PBEsol run on GeSi6C (R3m) finished: calculated band gap Eg = 0.00 eV
PBEsol run on InLiAs (P-3m1) finished: bulk modulus B0 = 44 GPa